Computed values

formula; case; functional; remark; Δ(2γ_int) per solute atom in the Rice-Wang model, solute at its most stable site on either fracture surface (negative = embrittling) [eV]; Δ(2γ_int), solute at its most stable site on either fracture surface [J/m2]; FS segregation energy of the solute from an interstitial site in bulk CuAl2, minimum-energy site on either fracture surface (negative = bound) [eV]
interstitial N at the Σ5 (310)[001] symmetric tilt grain boundary in θ-CuAl2; area per solute atom of 0.91 nm²; r²SCAN; not checked against measurements; -0.35; -0.06; -0.53